{"formula": "SrSbSe₂F", "sg": "P4/nmm, tetragonal", "xc": "rev-vdW-DF2", "net moment [μB/atom]": 0.0}
{"formula": "CrBiBa₂O₆", "sg": "Fm3̄m, cubic", "xc": "r²SCAN+rVV10", "remark": "the magnetic order is undecided", "largest atomic moment [μB]": 2.42, "magnetisation [T]": 0.00, "size of the spin polarisation at Fermi level [%]": 0.0, "lead of parallel spins over the best other order [meV per magnetic atom]": -3}
{"formula": "W₂TaB₃", "sg": "Cmcm, orthorhombic", "case": "no spin", "xc": "PBE", "volume [Å³/atom]": 11}
{"formula": "FeEu₂P₂", "sg": "P3̄m1, trigonal", "xc": "r²SCAN+rVV10", "remark": "the magnetic order is undecided", "net moment [μB/atom]": 2.0}
{"formula": "BaLaON", "sg": "P21/c", "xc": "PBE", "volume [Å³/atom]": 20}
{"formula": "InCo₃Y₂", "sg": "P6₃/mmc, hexagonal", "xc": "r²SCAN", "net moment [μB/atom]": 0.7}
{"formula": "CrC₂O₄·2H₂O", "sg": "I222, orthorhombic", "xc": "r²SCAN+U+rVV10", "volume [Å³/atom]": 12}
{"formula": "Ba₂SrO₆", "sg": "P6̄2m, hexagonal", "xc": "r²SCAN", "volume [Å³/atom]": 19}
{"formula": "RuFeO₄", "sg": "P2₁/c, monoclinic", "xc": "HSE06", "energy of formation [eV/atom]": -1.2}
{"formula": "FeMgCsSe₂S", "sg": "Cmcm, orthorhombic", "xc": "r²SCAN+rVV10", "volume [Å³/atom]": 26}
{"formula": "Sn₃AlZr₅", "sg": "P6₃/mcm, hexagonal", "xc": "r²SCAN", "energy of formation [eV/atom]": -0.7}
{"formula": "TlAg2O3", "sg": "C2/m", "xc": "r²SCAN", "density [g/cm³]": 8.23, "energy above competing phases [meV/atom]": 44, "cohesive energy [eV/atom]": 3.10}
{"formula": "LiF", "sg": "Fm-3m", "xc": "r²SCAN's harmonic phonons", "zero-point shift of the gap at a fixed lattice, with r2SCAN's phonons [meV]": -1249, "shift of the gap at 300 K at a fixed lattice, with r2SCAN's phonons [meV]": -1443}
{"formula": "NbTlOBr₄", "sg": "P4, tetragonal", "xc": "r²SCAN with spin-orbit coupling", "valley splitting of the valence edge in r2SCAN [meV]": 33}
{"formula": "BaMoO3", "sg": "P21/m", "xc": "r²SCAN+U", "density [g/cm³]": 6.62, "energy above competing phases [meV/atom]": 37, "measured": "BaMoO3 (cubic perovskite, Pm-3m): density 7.08 g/cm³ (theoretical density)"}
{"formula": "orthorhombic AgCsCl₂", "xc": "optB86b-vdW", "density [g/cm³]": 4.44, "energy above competing phases [meV/atom]": -10}